{"compound": "Mg8TeS7", "space_group": "F-43m", "method": "r²SCAN", "rigidity modulus [GPa]": 20, "elastic modulus [GPa]": 53}
{"compound": "Zn6P3N", "space_group": "P4_2/nmc, no. 137", "method": "r²SCAN", "rigidity modulus [GPa]": 35, "elastic modulus [GPa]": 92}